Calculated properties

formula	case	method	remark	shortest bond length Al-N [Å]	longest bond length Al-N [Å]	bond length Al-C (to the adsorbate) [Å]
AlN(0001) slab with three F adatoms per four first-layer Al atoms	surface Al atom (bonded to 3 N, and to C of the adsorbate; 1.8 Å below the adsorbate-free surface's top heavy atom) beside reacted InMe3 (split into C2H6In (on Al and F) and CH3 (on Al)), surface coverage 1.00 nm⁻²	r2SCAN+rVV10	the slab has an unscreened polarization field; other products may be lower	1.85	1.88	2.35